First-principles data

| Compound | Space group | Method | Density ρ [g cm⁻³] | Cohesive energy (E_coh) [eV per atom] | Density of states at the Fermi level [per eV per atom] |
|---|---|---|---|---|---|
| Sc3Rh4Zn5 | P-3m1 | r2SCAN | 7.98 | 4.03 | 0.638 |